DFT results

| formula | symmetry | case | method | remark | formation enthalpy [eV] |
|---|---|---|---|---|---|
| Mg2Cd2HgTe5 | C2 | neutral Te-on-Cd antisite, 30-atom cell, from the pure elements | r2SCAN meta-GGA | - | 2.49 |
| NiAlSn | F-43m | neutral Ni vacancy, 24-atom cell, from the pure elements | PET-OMat-S (machine-learned potential) | - | 1.40 |
| LiH3O2 | No. 12 | neutral H monovacancy (V_{H}) (site 1 of 2), 48-atom host supercell, chemical potentials taken from the elemental phases | rVV10 | - | 2.89 |
| ZnNbTi2 | No. 123 | neutral Ti monovacancy (V_{Ti}), 32-atom host supercell, chemical potentials taken from the elemental phases | HSE06 hybrid DFT | doubtful: it includes the strain energy of another functional's geometry | 2.43 |
| GaCo6MgC2 | No. 225 | neutral Co antisite on the Mg site (Co_{Mg}), 40-atom host supercell, chemical potentials taken from the elemental phases | optB86b-vdW | doubtful: it includes the strain energy of another functional's geometry | 1.62 |
| Ba2Ag3ZnAl4 | P-4m2 | neutral Al vacancy (site 1 of 3), 30-atom cell, from the pure elements | MACE-MPA-0 (machine-learned potential) | - | 0.83 |
| ordered Ta0.75Nb0.25P | No. 44 | neutral Nb monovacancy (V_{Nb}), 32-atom host supercell, chemical potentials taken from the elemental phases | rMS-RPBEl | doubtful: it includes the strain energy of another functional's geometry | 4.80 |
| SnPd4BaP2 | No. 123 | neutral P antisite on the Pd site (P_{Pd}), 32-atom host supercell, chemical potentials taken from the elemental phases | DFT (PBEsol) | - | 0.77 |
| Cd2Zn3S3Se2 | Cm | neutral Cd-on-Zn antisite (site 1 of 3), 30-atom cell, from the pure elements | HSE06 hybrid DFT | - | 0.18 |
| CuPd5As | No. 123 | neutral Cu antisite on the Pd site (Cu_{Pd}) (12-fold site), 28-atom host supercell, chemical potentials taken from the elemental phases | DFT (PBEsol) | - | 0.00 |
| Rh5Ru4 | No. 139 | neutral O at an interstitial site (O_{i}), rhodium-rich, 27 atoms/cell | DFT (PBEsol) | - | 1.42 |
| InAlSe2 | Cc | neutral Al vacancy, 32-atom cell, from the pure elements | HSE06 hybrid DFT | doubtful: it includes the strain energy of another functional's geometry | 2.45 |